Computed values

Calculations on tetragonal LuVO$_{4}$(100) covered by AlB2-type YSi$_{2}$(11-20) with r2SCAN+rVV10 with HSE06 band edges (remark: this method failed a lab check: a barrier's change between two metals on one substrate) yield an n-SBH of 0.44 eV and a p-SBH of 3.98 eV.